An ordered monolayer of the thiol C2H6S (R-SH → RS* + H*, R = ethyl, H* on a surface anion) on anatase-type TiO2 with a clean exposed (101) plane was studied in rev-vdW-DF2 (remark: not checked against measurements; a small difference, which magnifies errors; at one density or more, protons moved, so the layer isn't quite the equation's product), where its reaction energy per added molecule (on going from 2.58 to 3.45 per nm², negative if favourable) equals -0.8 eV and its reaction energy per added molecule (on going from 3.45 to 5.17 per nm², negative if favourable) equals -0.8 eV.

Within rev-vdW-DF2, an ordered monolayer of the thiol C2H6S (R-SH → RS* + ½ H2, R = ethyl) on bare (0001)-oriented ruthenium surface (remark: not checked against measurements; a small difference, which magnifies errors) is found to have a reaction energy per added molecule (on going from 3.97 to 4.54 per nm², negative if favourable) of -2.4 eV and a reaction energy per added molecule (on going from 4.54 to 5.29 per nm², negative if favourable) of -2.0 eV.

Within optB88-vdW//r²SCAN+rVV10, an inhibitor layer of pyridine (bound by pyridine → C5H4N* + ½ H2) on bare W(110) (1.48 nm² cell) (remark: r2SCAN+rVV10 missed its lab check on layers' densities and losses) is found to have a reaction energy per added molecule (from 4 to 4.7 per nm²) of -1.38 eV and a reaction energy per added molecule (from 4.7 to 5.4 per nm²) of 0.14 eV.

An ordered monolayer of the phosphonic acid C6H7O3P (R-PO(OH)2 → RPO3H* + ½ H2, R = phenyl) on bare (100)-oriented copper surface was studied in optB88-vdW on rev-vdW-DF2 geometries (remark: not checked against measurements; a small difference, which magnifies errors; at one density or more, a proton has passed between the heads, so the equation gives their average form), where its reaction energy per added molecule (on going from 4.51 to 5.26 per nm², negative if favourable) equals -0.3 eV.

An inhibitor layer of trimethoxy(propyl)silane (bound by Si(nPr)(OMe)3 + H* → SiC5H13O2* + CH4O) on amorphous SiO2 with 4.1 OH/nm² (1.45 nm² cell) was studied in rev-vdW-DF2//r²SCAN+rVV10 (remark: r2SCAN+rVV10 missed its lab check on layers' densities and losses; one patch of a glass that a learned potential made; the slab has a lower form; this layer may not form), where its reaction energy per added molecule (from 0 to 0.7 per nm²) equals -0.94 eV, its reaction energy per added molecule (from 0.7 to 1.4 per nm²) equals -0.65 eV, its reaction energy per added molecule (from 1.4 to 2.1 per nm²) equals -0.39 eV, its reaction energy per added molecule (from 2.1 to 2.8 per nm²) equals -0.33 eV and its reaction energy per added molecule (from 2.8 to 3.4 per nm²) equals 1.40 eV.

An inhibitor layer of butanethiol (bound by BuSH → C4H9S* + ½ H2) on clean TiN(100) (1.78 nm² cell) was studied in optB88-vdW//r²SCAN+rVV10 (remark: r2SCAN+rVV10 missed its lab check on layers' densities and losses; its electronic state is in doubt), where its reaction energy per added molecule (from 3.9 to 4.5 per nm²) equals -1.64 eV, its reaction energy per added molecule (from 4.5 to 5 per nm²) equals -1.45 eV, its reaction energy per added molecule (from 5 to 5.6 per nm²) equals -1.04 eV and its reaction energy per added molecule (from 5.6 to 6.2 per nm²) equals -0.32 eV.

Within r²SCAN+rVV10, an inhibitor layer of iodoethane (bound by EtI + H* → C2H5* + HI) on amorphous Al2O3 with 7.2 OH/nm² (1.11 nm² cell) (remark: this method missed its lab check on layers' densities and losses; one patch of a glass that a learned potential made; the full layer is unfavourable at 200 °C and 100 Pa; the slab has a lower form) is found to have a reaction energy per added molecule (from 3.6 to 4.5 per nm²) of 0.55 eV and a reaction energy per added molecule (from 4.5 to 5.4 per nm²) of 0.91 eV.

Within r²SCAN+rVV10, an inhibitor layer of methanethiol (bound by MeSH → CH3S* + ½ H2) on Mo (110), bare (1.54 nm² cell) (remark: this method missed its lab check on layers' densities and losses; its electronic state is in doubt) is found to have a reaction energy per added molecule (from 5.2 to 6.5 per nm²) of -1.87 eV, a reaction energy per added molecule (from 6.5 to 7.2 per nm²) of -1.48 eV, a reaction energy per added molecule (from 7.2 to 7.8 per nm²) of -1.24 eV and a reaction energy per added molecule (from 7.8 to 8.5 per nm²) of 0.12 eV.

An inhibitor layer of chlorotrimethylsilane (bound by SiMe3Cl + H* → SiC3H9* + HCl) on amorphous HfO2 with 6.7 OH per nm² (1.19 nm² cell) was studied in ωB97M-V//r²SCAN+rVV10 (remark: r2SCAN+rVV10 missed its lab check on layers' densities and losses; one patch of a glass that a learned potential made), where its reaction energy per added molecule (from 0 to 0.8 per nm²) equals -0.36 eV, its reaction energy per added molecule (from 0.8 to 1.7 per nm²) equals -0.43 eV, its reaction energy per added molecule (from 1.7 to 2.5 per nm²) equals -0.07 eV and its reaction energy per added molecule (from 2.5 to 3.3 per nm²) equals 0.08 eV.

An ordered monolayer of the thiol C4H10S (R-SH → RS* + H*, R = butyl, H* on a surface anion) on unmodified WO3(001) in the monoclinic phase was studied in optB88-vdW on rev-vdW-DF2 geometries (remark: not checked against measurements; a small difference, which magnifies errors; at one density or more, protons moved, so the layer isn't quite the equation's product), where its reaction energy per added molecule (on going from 1.84 to 3.69 per nm², negative if favourable) equals -1.4 eV.

An inhibitor layer of dichlorodimethylsilane (bound by SiMe2Cl2 + H* → SiC2H6Cl* + HCl) on amorphous Si3N4 surface with 4.3 NH2 nm⁻² and 4.3 NH nm⁻² (1.16 nm² cell) was studied in rev-vdW-DF2//r²SCAN+rVV10 (remark: r2SCAN+rVV10 missed its lab check on layers' densities and losses; one patch of a glass that a learned potential made; the slab has a lower form), where its reaction energy per added molecule (from 0 to 0.9 per nm²) equals -0.19 eV, its reaction energy per added molecule (from 0.9 to 1.7 per nm²) equals 0.01 eV, its reaction energy per added molecule (from 1.7 to 2.6 per nm²) equals 0.30 eV and its reaction energy per added molecule (from 2.6 to 3.4 per nm²) equals 0.90 eV.

Within rev-vdW-DF2, an ordered monolayer of the thiol C4H10S (R-SH → RS* + ½ H2, R = butyl) on bare (0001)-oriented cobalt surface (remark: not checked against measurements; a small difference, which magnifies errors) is found to have a reaction energy per added molecule (on going from 3.81 to 4.76 per nm², negative if favourable) of -1.9 eV and a reaction energy per added molecule (on going from 4.76 to 5.44 per nm², negative if favourable) of -2.0 eV.